Q: What does r²SCAN+rVV10 give for GeLiS₃Sc (space group P2₁/m)?
A: The hole density of states mass is 3.3 m_e, the effective density of valence states at 300 K is 1.5e+20 per cm³ and the distance to the next valence band is 0.73 eV.